Calculated properties

amorphous SiO$_2$ surface with OH at an areal density of 4.1 nm⁻², O atom (in a molecule with no bond to the surface; bonded to C and Si; accepting an H bond from O; one of 2 alike) of intact adsorbed SiPh(OMe)3, adsorbed at a surface density of 0.69 × 10¹⁴ per cm² / HSE06 ΔSCF on r2SCAN+rVV10 geometries (remark: not checked against measurements; one small patch, and a learned potential made the glass; the surface is metastable, as it has a lower form) / core-level O 1s binding-energy shift (relative to O bonded to C and Si in gaseous SiPh(OMe)3) 0.47 eV
a Ga dangling bond (backed by three N) near the interface of Al2SiO5 on GaN(0001), 0.9 Å into the GaN from interface 1, the Ga face, (0001), of GaN against Al2SiO5, total charge 0, reaction: Ga• + H2 → Ga-H + H / HSE06 (remark: one path at one site in one model; the released atom ends up bonded, not free; not checked against measurements) / E$_{IS}$ − E(DB⁰) − E(H$_2$, gas) 1.10 eV / transition-state energy, E$_{TS}$, with the bare neutral dangling bond and H$_2$ in the gas phase as the energy zero 1.70 eV / ΔE$_{rxn}$ (separated reactants → separated products) 1.42 eV
β-Si3N4(0001) with 6.0 NH2 and 6.0 NH per nm², C atom (in C2H6Ga; bonded to 3 H and Ga; one of 2 alike) of the adsorbed product of the step N-H* + GaMe3 → N-GaMe2* + CH4, coverage 0.67 per nm² / r2SCAN+rVV10 (remark: the product may have lower forms) / d(C–H) 1.09 Å / d(C–Ga) 1.96 Å / height above the topmost non-hydrogen atom of the adsorbate-free surface 2.8 Å
the gas-phase ion-pair formation e⁻ + RuS → Ru⁺ + S⁻ + e⁻ / PBE0-D3(BJ)//ωB97X-D3(BJ) (remark: not checked against measurements; includes a large, rough spin-orbit shift; an atom's spin-orbit lowering may be too small) / reaction threshold energy from thermochemistry at 0 K 9.25 eV
ScCp3 adsorbed on Al/Sc-terminated Al3Sc(111) / rev-vdW-DF2 / minimum adsorbate–surface C–Sc distance 2.54 Å / r$_{max}$(Sc–C), adsorbate-internal bonds 2.52 Å / maximum C-C bond length within the adsorbate 1.45 Å
a-InGaZnO$_4$ obtained at a quenching rate of 270 K ps⁻¹, O atom (of a hydroxyl; neighbours Ga at 1.88 Å (which has 4 O), In at 2.24 Å (6 O), Zn at 2.25 Å (5 O); H at 1.001 Å; 1.0 Å from the defect) at interstitial H (charge +1; as a hydroxyl; nearest metals Ga at 2.3 Å, Ga at 2.7 Å, Zn at 2.7 Å, In at 2.8 Å and Zn at 3.0 Å) / r2SCAN (remark: such values missed their lab check; a learned potential made the glass; the sign means little, as η is near 1) / oxygen-17 quadrupolar coupling C_Q 4.70 MHz / EFG asymmetry parameter η 0.95
the aqueous cleavage of the Si-N bond of Si(NH2)2F-NHSiH3 (a cluster model of silicon nitride) by HF, 6 further explicit waters, etchant at 1 mol/L, an alternative to the lowest path found, associative path / PBE0-D3(BJ)/SMD//B3LYP-D4 (remark: this method missed its lab check; ωB97M-V's Si-N barriers are far below those from measured etch rates) / maximum Gibbs energy rise from the reactants or any minimum to a later transition state at 25 °C 58.2 kJ/mol
reaction Ru(dmbd)(CO)* → Ru(dmbd)* + CO* on Ru/Si-terminated CsCl-type RuSi(110), dmbd: 2,3-dimethylbutadiene / optB88-vdW//rev-vdW-DF2 (remark: the same calculation in rev-vdW-DF2 missed its lab check) / E$_a$ from the adsorbed reactant 0.56 eV
gaseous GaMeI2, name: diiodo(methyl)gallium / r2SCAN-D4//ωB97X-D3(BJ) (remark: not checked against measurements; probably a little low, as the bonds to iodine come out too short) / EA_vert 0.22 eV / negative-ion vertical detachment energy 2.45 eV
reaction Cu(hfac)2(g) + 6 Al(CH3)2Cl(g) → CuAl(s) + 2 Al(hfac)(CH3)2(g) + 3 Al(CH3)Cl2(g) + 5 CH3(g), hfac: hexafluoroacetylacetonate / r2SCAN+rVV10//rev-vdW-DF2 (remark: this method missed its lab check, putting depositions too far uphill) / reaction energy from total electronic energies 3.28 eV / ΔG at 200 °C with each gas at 1 bar 1.22 eV / ΔG at 300 °C with each gas at 1 bar 0.87 eV / ΔG at 400 °C with each gas at 1 bar 0.53 eV
gaseous SnClI2⁺, singlet, cation of: chlorodiiodotin / ωB97X-D3(BJ) / net atomic charge of tin in the Hirshfeld scheme 0.63 e / net atomic charge of chlorine in the Hirshfeld scheme -0.02 e / Hirshfeld charge on each I atom 0.20 e
aqueous C7H3NO4²⁻, singlet; ligand, in any protonation state: dipicolinate / ωB97M-V/SMD//B3LYP-D4 with no outer waters / energy of the highest occupied molecular orbital -9.342 eV / lowest virtual orbital energy ε$_L$ (possibly a diffuse state) 0.897 eV / Gibbs energy of solvation in a continuum solvent -827.9 kJ/mol / μ (center-of-mass origin) 13.99 D